Calculated properties

When gaseous OsH2⁻ (anion of: osmium dihydride) is calculated with ωB97M-V//ωB97X-D3(BJ), the spin multiplicity of the ground state is 4.
We ran HSE06 on Bi on Hf's site in HfO2 (space group Pca21) (remark: this method missed its lab check) and found that its highest stable charge state is 1 e and its lowest stable charge state is -1 e.
When a Zn atom (bonded to 4 O at 1.87 to 2.12 Å) in amorphous indium gallium zinc oxide with an atomic ratio of In:Ga:Zn = 2:1:1 (pristine, quenched model 7) is calculated with r2SCAN with semicore states (remark: such values missed their lab check; a learned potential made the glass), the QCC C_Q for Zn-67 is -33.3 MHz.
We ran r2SCAN on amorphous Ta39Al14N47 (without spin) (remark: not checked against measurements; a learned potential made the glass) and found that its density is 11.05 g/cm3 and its density of states at the Fermi level is 0.23 states/(eV atom).